When a defect pair of Sc incorporated on the Hf sublattice and Sc incorporated on the Hf sublattice in ordered Hf0.5Zr0.5O2 (space group Pc) (spin-1/2 center of approximate C1 symmetry in the -1 charge state, polar o-phase, Hf and Zr ordered on alternate (001) planes) is calculated with PBEsol on HSE06 geometries (remark: this charge is never the stable one), the net spin on all the Hf atoms is 0.00 electrons, the net spin on all the O atoms is 1.04 electrons, the net spin on all the Sc atoms is -0.02 electrons and the net spin on all the Zr atoms is -0.02 electrons. When vacancy-assisted Mn migration in molybdenum monocarbide (space group P-6m2) (replacing carbon, with a carbon-site vacancy as its partner) is calculated with PBEsol on r²SCAN geometries (remark: the same calculation in r2SCAN missed its lab check), the activation energy of diffusion at a fixed vacancy concentration is 2.14 eV. We ran BEEF-vdW on rescaled rev-vdW-DF2 geometries on the Mg_Ni defect at a site 3.4 Å under the (100) surface of ferromagnetically ordered Ni (remark: the same calculation in rev-vdW-DF2 missed its lab check on pure metals) and found that its substitution energy (Mg taken from solid Mg, Ni returned to ferromagnetic solid Ni) is -0.19 eV and its segregation energy (from the like site 5.2 Å deep, negative if this site is favored) is 0.02 eV. When an extra Cl atom in amorphous Mo2C (mean over cells, no tunneling) is calculated with r²SCAN + harmonic transition-state theory (remark: not checked against measurements; a site's energy may be too low, if the glass itself settled; a most stable site has a host atom moved to another place, and a lower one may have been missed; an unconverged hop may be higher; the glass itself settled at a site, which makes this unsure; mostly host atoms move at a saddle, so the prefactor is poor; for H in metallic glasses such barriers are mostly above the measured ones; a learned potential made the glass; may be off by several orders of magnitude), the log10 of the diffusivity in m²/s (25 °C) is -66.4, the log10 of the diffusivity in m²/s (100 °C) is -54.4 and the log10 of the diffusivity in m²/s (400 °C) is -33.2. We ran r²SCAN ΔSCF on r²SCAN+rVV10 geometries on a Nb atom (in Cl4Nb; bonded to 4 Cl, and to 2 O of the surface) of reacted NbCl5 (split into Cl4Nb (on Hf and O) and Cl (on Hf)) on clean (-111) face of HfO2 in the monoclinic phase (adsorbed at an areal density of 0.76/nm²) (remark: not checked against measurements; other products may be lower; less sure, as electrons probably drifted into a level that the hole pulls down; less sure for a transition metal in a compound) and found that its core-level Nb 3d5/2 binding-energy shift (relative to Nb bonded to 5 Cl in gaseous NbCl5) is -1.97 eV and its final-state (screening) part of the Nb 3d5/2 shift (relative to Nb bonded to 5 Cl in gaseous NbCl5) is -1.31 eV. When the reaction OH* + NH3 → NH2* + H2O (surface group's replacement) on (101)-oriented alpha-cristobalite SiO2 with a silanol number of 4.9 OH/nm2 (all single silanols) (slab area 1.63 nm² per cell) is calculated with HSE06-D3(BJ)//r²SCAN+rVV10 with a ωB97M-V cluster correction (remark: not checked against measurements), the adsorption energy before reaction (negative if bound) is -0.70 eV, the reaction energy (from the separated reactants to the separated products) is 0.42 eV, the reaction energy (from the separated reactants to the adsorbed products, before desorption) is -0.26 eV and the desorption energy of the gaseous product is 0.68 eV. When a single Ru adatom at a square-microfaceted A step of Ru(0001) whose edge has Cu in every third site is calculated with PBEsol (remark: the same calculation in r2SCAN+rVV10 missed its lab check on barriers; a lower route may have been missed; the added element's arrangement is assumed), the hopping barrier on the upper terrace is 0.867 eV, the hopping barrier along the step's foot is 1.701 eV and the barrier for descending the step by exchange, from its upper edge is 0.533 eV. We ran LAK on r²SCAN geometries on a Ga atom (bonded to 4 O; 3.66 Å from the defect) at interstitial H (charge -1; as a hydroxyl; nearest metals In at 2.5 Å, In at 2.6 Å, In at 2.7 Å, In at 2.7 Å and In at 3.0 Å) in a-In–Ga–Zn–O with cation ratio In:Ga:Zn = 10:1:1 (remark: such values missed their lab check; a learned potential made the glass; it may ionize in a larger cell; metals trap two of the electrons, and in HSE06 such forms are almost never as stable as charge +1; includes a lasting rearrangement of the glass) and found that its quadrupole coupling C_Q of ⁷¹Ga is 14.9 MHz. When a gain peak (mostly the antisymmetric deformation of CH3 bonded to C; the lower in wavenumber of 2 such) in the infrared difference spectrum (after less before, reacting groups only, field normal to the surface, 20 cm-1 line width) of the step Ru(dmbd)(CO)3 → Ru(dmbd)(CO)2* + CO* (dmbd = 2,3-dimethylbutadiene) on clean Al(111) surface (supercell cross-section 1.1 nm²) is calculated with r²SCAN+rVV10 (remark: not checked against measurements; the product may have lower forms), the infrared intensity gained (per cell, as that of one line of the same height) is 6.7 km/mol. We ran LDA on 4L GaSe (AbbA/CaaC/AccA/CaaC) (stacking listed bottom to top, anions in uppercase) (remark: not checked against measurements; the LDA lacks long-range dispersion) and found that its interlayer binding energy (per interface) is 8.82 meV/Å². When the (110) strontia surface (space group Fm-3m) (outermost Sr atom of a 16.4 Å thick slab, relaxed 1×1 surface cell, cleaved between atomic planes spaced 1.82 Å apart, both surfaces Sr/O-terminated) is calculated with r2SCAN, the outward displacement from the bulk site is -0.11 Å, the lateral displacement from the bulk site is 0.00 Å, the Bader charge is 1.52 e and the shortest Sr-O distance is 2.429 Å. We ran HSE06 on a P-on-Ga antisite defect in 3C-gallium(III) phosphide (charge +1, spin 1/2, about C3v symmetry, nucleus: Ga with 4 P at 2.35 to 2.43 Å, 4.57 Å from the atom with the most spin, mean of 6 alike) (remark: the isotropic part lacks core polarization) and found that its principal ⁶⁹Ga hyperfine value (smallest in size) is -3.68 MHz, its principal ⁶⁹Ga hyperfine value (middle in size) is -4.18 MHz and its principal ⁶⁹Ga hyperfine value (largest in size) is -5.35 MHz. We ran r2SCAN on a defect pair of N incorporated on the O sublattice and a Zn-site vacancy in wurtzite zinc(II) oxide (total spin moment of 2 μB in the -1 charge state and 1 μB in the -2 charge state) (remark: one charge is never the lowest (negative U); such barriers missed their lab check, and real ones can be far lower) and found that its classical capture barrier from the configuration-coordinate curves (electron capture at charge -1) is 0.01 eV, its Marcus capture barrier (electron capture at charge -1) is 0.02 eV and its Marcus capture barrier (hole capture at charge -2) is 0.10 eV. We ran HSE06-D3(BJ)//r²SCAN+rVV10 on the reaction Mg(C5H5)2(g) → MgC5H5* + C5H5* (dissociative adsorption; MgC5H5 goes to the N atom and C5H5 to the In atom) at two top atoms that face each other across a trough (bare In and bare N) on unpassivated clean InN(11-20) surface (periodic surface cell, 1.40 nm²) (remark: not checked against measurements) and found that its adsorption energy before reaction (negative if bound) is -2.33 eV and its reaction energy (from the separated reactants to the product) is -0.99 eV. When a defect pair of S incorporated on the C sublattice and vanadium incorporated on the Si sublattice in 4H-carborundum (4H polytype, charge +3, on the C site with 4 Si at 1.89 Å and the Si site with 4 C at 1.88 to 1.89 Å, atom: V with 4 C at 1.90 to 2.19 Å, 1 S at 2.47 Å and 3 Si at 2.58 to 2.59 Å, part of the defect) is calculated with r²SCAN ΔSCF (remark: such values missed their lab check, which had only other elements), the core-level V 2p binding-energy shift (relative to vanadium (V, which isn't a vacancy) on Si's site at charge +1) is 0.72 eV, the initial-state part of the V 2p shift (relative to vanadium (V, which isn't a vacancy) on Si's site at charge +1) is 0.85 eV and the final-state (screening) part of the V 2p shift (relative to vanadium (V, which isn't a vacancy) on Si's site at charge +1) is -0.13 eV. When a defect pair of P incorporated on the N sublattice and an interstitial H atom in hexagonal gallium(III) nitride (total magnetic moment 1 μB for q = 0 and 0 μB for q = -1, metastable configuration at q = -1) is calculated with HISS (remark: one charge is never the lowest (negative U); this method missed its lab check), the transition level above valence band (0/-1) is 2.75 eV and the transition level below conduction band (0/-1) is 1.31 eV. We ran rev-vdW-DF2 on an ordered monolayer of the carboxylic acid C13H26O2 (R-COOH → RCOO* + ½ H2, R = dodecyl) on bare Ir(111) surface (surface density 3.93 molecules per nm², 1 in each cell) (remark: this kind of calculation missed its lab check; such tilts were far too large) and found that its tilt of the tails from the surface normal is 48 degrees. When an ordered monolayer of the phosphonic acid C4H11O3P (R-PO(OH)2 → RPO3* + H2, R = butyl) on pristine NiAl(110) (surface density 4.33 molecules per nm², 1 in each cell) is calculated with rev-vdW-DF2 (remark: this kind of calculation missed its lab check; such changes were mostly too negative), the change in work function on coating is -2.10 eV. We ran r²SCAN with a full core hole on an O atom (of a hydroxyl; neighbours In at 2.08 Å (which has 6 O), In at 2.29 Å (6 O), In at 2.51 Å (7 O); H at 0.982 Å; 0.98 Å from the defect) at interstitial H (charge +1; as a hydroxyl; nearest metals Zn at 2.5 Å, In at 2.5 Å, Ga at 2.7 Å, In at 2.7 Å and In at 2.9 Å) in a-In–Ga–Zn–O with cation ratio In:Ga:Zn = 2:1:1 (spectrum broadened by 1 eV, photon energies calibrated using the experimental ZnO peak) (remark: such values missed their lab check; a learned potential made the glass; includes a lasting rearrangement of the glass) and found that its onset of the O K-edge absorption (where the cross-section reaches 0.25 Mb) is 533.21 eV, its centroid of the O K-edge absorption (over 528 to 548 eV) is 539.40 eV, its peak energy of the O K-edge absorption (1st of 2 peaks) is 534.8 eV and its peak energy of the O K-edge absorption (2nd of 2 peaks) is 537.8 eV. When a defect pair of Ta incorporated on the Zr sublattice and Y incorporated on the Zr sublattice in baddeleyite (zirconium oxide) (charge +1, spin 1/2, about C1 symmetry, nucleus: Zr with 7 O at 2.03 to 2.34 Å, 2.17 Å from the atom with the most spin) is calculated with r²SCAN on HSE06 geometries (remark: the isotropic part lacks core polarization; in a test radical the isotropic part was over 25% off the all-electron value), the axial ⁹¹Zr hyperfine coupling b (A∥ = a + 2b) is 0.53 MHz. When a Si atom (bonded to 1 O at 1.68 Å and 3 Si at 2.39 to 2.49 Å; 1.3 Å from the defect's centre; 0.3 Å into the Si from the Si/SiO2 interface at the channel's upper face) at an O vacancy (charge 0; 0.1 Å into the amorphous SiO2 from the Si/SiO2 interface at the channel's upper face) in a stack of Hf0.5Zr0.5O2/SiO2 on Si(001) is calculated with HSE06 ΔSCF (remark: atoms' shifts narrowly missed their lab check; one small model of the interface; the frozen core made Si's shifts 12% too large in test molecules), the core-level Si 2p binding-energy shift (relative to the mean line inside the Si without the defect) is 1.36 eV. We ran r2SCAN on an O atom (bonded to 2 In, 1 Ga and 1 Zn; 3.21 Å from the defect) at an O vacancy with one H 3.9 Å away (charge -1; as H on metal; the missing O was bonded to 2 Ga and 1 Zn; the metals nearest to the vacant site are Ga at 1.3 Å, Ga at 2.1 Å, In at 2.1 Å, Ga at 3.3 Å and Ga at 3.4 Å) in a-In–Ga–Zn–O with cation ratio In:Ga:Zn = 1:2:1 (remark: such values missed their lab check; a learned potential made the glass; metals trap two of the electrons, and in HSE06 such forms are almost never as stable as charge +1) and found that its quadrupole coupling C_Q of ¹⁷O is -1.68 MHz and its field-gradient asymmetry η is 0.43. When a Ga atom (bonded to 4 O; 2.95 Å from the defect) at interstitial H (charge -1; as a hydroxyl; nearest metals Zn at 2.3 Å, Zn at 2.4 Å, Zn at 2.5 Å, In at 2.9 Å and Zn at 2.9 Å) in a-In–Ga–Zn–O with cation ratio In:Ga:Zn = 5:1:6 is calculated with r2SCAN (remark: not checked against measurements; a learned potential made the glass; it may ionize in a larger cell; metals trap two of the electrons, and in HSE06 such forms are almost never as stable as charge +1; includes a lasting rearrangement of the glass; without the cell's charged background, about 0.2 eV higher per unit of positive charge; with the core hole its sign may differ), the initial-state Ga 1s binding-energy shift (relative to its element's mean in the defect-free film) is 0.24 eV and the initial-state Ga 1s binding-energy shift (relative to the same atom without the defect) is -0.15 eV. When an isolated 0.39 nm thick (101) slab of ditantalum silicide (space group I4/mcm) (6 atomic planes, both surfaces ending in Ta 0.34 Å above the adjacent Si plane as cut) is calculated with r2SCAN (remark: this method missed its lab check on elements' work functions), the work function is 4.15 eV.